Simulation summary

## MgMnCoPt (space group F-43m), on the lattice of MgMnRhPt
LDA (VWN) results
net moment: 1.12 μB/atom

## V3SnO8 (space group P2), +0.75% biaxial strain in the (100) plane
MGGAC results
net moment: 0.25 μB/atom